DFT results

RPBE on rescaled r²SCAN geometries predicts that interstitial O paired with Ti substituting for Cu in Cu (Fm3̄m) (periodic simulation cell of 108 sites) (remark: not checked against measurements) has an E_bind for the most energetically favourable geometry found (positive if bound) of 1.313 eV.